Q: What does PET-OMat-S (machine-learned potential) give for a neutral Zn vacancy (next to 3 S and 1 Te) in Zn4SSeTe2 (space group P3m1) (32-atom cell, from the pure elements)?
A: The defect formation enthalpy ΔHf is 2.2 eV.

Q: What does PBEsol give for a neutral Ir vacancy in NbWIr2O8 (space group Cmmm) (24-atom cell, from the pure elements)?
A: The defect formation enthalpy ΔHf is -0.6 eV.